First-principles data

Crystal; Symmetry; Functional; Result
monoclinic C10H22N4S2; No. 14; r2SCAN+rVV10; "field gradient Vzz (S) 21.0 ×10²¹ V/m²; field gradient's asymmetry (S) 0.03; quadrupole coupling size (S) 35.3 MHz; highest NQR line (S) 17.6 MHz"
tetragonal ScMgPd2; No. 123; r2SCAN meta-GGA; "field gradient Vzz (Sc) 0.46 ×10²¹ V/m²; field gradient's asymmetry (Sc) 0.00; quadrupole coupling size (Sc) 2.46 MHz; highest NQR line (Sc) 0.528 MHz; field gradient Vzz (Mg) 0.09 ×10²¹ V/m²; field gradient's asymmetry (Mg) 0.00"
tetragonal TlVCl2F; No. 123; r2SCAN+U; "field gradient Vzz (Tl) -1.53 ×10²¹ V/m²; field gradient's asymmetry (Tl) 0.00; field gradient Vzz (V) -6.04 ×10²¹ V/m²; field gradient's asymmetry (V) 0.00; quadrupole coupling size (V) 7.60 MHz; highest NQR line (V) 1.63 MHz"
monoclinic C6H4N3NaO3S; No. 14; r2SCAN+rVV10; "field gradient Vzz (Na) 0.34 ×10²¹ V/m²; field gradient's asymmetry (Na) 0.04; quadrupole coupling size (Na) 0.847 MHz; highest NQR line (Na) 0.424 MHz; field gradient Vzz (S) -1.63 ×10²¹ V/m²; field gradient's asymmetry (S) 0.85"
triclinic Ni2CoTi3(PO4)6; No. 1; r2SCAN+U; "field gradient Vzz (Co) 10.1 ×10²¹ V/m²; field gradient's asymmetry (Co) 0.24; quadrupole coupling size (Co) 102 MHz; highest NQR line (Co) 21.8 MHz"
monoclinic Y3Cu3Ga; No. 12; r2SCAN meta-GGA; "field gradient Vzz (Ga) 5.21 ×10²¹ V/m²; field gradient's asymmetry (Ga) 0.36; quadrupole coupling size (Ga) 21.6 MHz; highest NQR line (Ga) 11.0 MHz"
tetragonal TlInF2; No. 99; r2SCAN+rVV10; "field gradient Vzz (Tl) -4.00 ×10²¹ V/m²; field gradient's asymmetry (Tl) 0.00; field gradient Vzz (In) -9.28 ×10²¹ V/m²; field gradient's asymmetry (In) 0.00; quadrupole coupling size (In) 173 MHz; highest NQR line (In) 28.9 MHz"
monoclinic ScPt2Si2; No. 12; r2SCAN meta-GGA; "field gradient Vzz (Sc) -3.67 ×10²¹ V/m²; field gradient's asymmetry (Sc) 0.68; quadrupole coupling size (Sc) 19.5 MHz; highest NQR line (Sc) 3.98 MHz; field gradient Vzz (Si) -1.59 ×10²¹ V/m²; field gradient's asymmetry (Si) 0.81"